Computed values

DFT-r2SCAN gives Mg3Ag4In [R-3m] a mass per unit volume of 7.02 g/cm³, an energy relative to competing phases of 0 meV atom⁻¹, a cohesive energy Ec of 2.57 eV atom⁻¹ and a density of states at the Fermi level of 0.24 per eV per atom.